Crystal & Symmetry & experiment & Theory & Result \\
\hline
Mg2SnGeO6 & R3, rhombohedral & - & MS2 & theoretical lowest direct band-gap energy E_dir 3.762 eV \\
CdHg4Te5 & I-4, tetragonal & Hg0.8Cd0.2Te (alloy, F-43m): band gap = 0.16 eV (298 K, optical absorption) & optB88-vdW & theoretical band gap 0.00 eV \\